Calculated properties

| compound | space group | system | theory | ⁶⁹Ga quadrupole coupling constant [MHz] | EFG asymmetry (V<sub>xx</sub> − V<sub>yy</sub>)/V<sub>zz</sub> | net spin within the atom's Voronoi cell [electrons] | local s-channel spin population (PAW-sphere projection) [electrons] | local p-channel spin population (PAW-sphere projection) [electrons] | d-orbital spin population in the atom's PAW sphere [electrons] |
|---|---|---|---|---|---|---|---|---|---|
| wurtzite GaN | P63mc | Ca on Ga's site next to interstitial Li, charge +1, spin 1/2, about Cs symmetry, nucleus: Ga with 4 N at 1.91 to 2.00 Å, 2.0 Å from the atom with the most spin | HSE06 | 29.8 | 0.54 | -0.005 | -0.004 | -0.011 | 0.008 |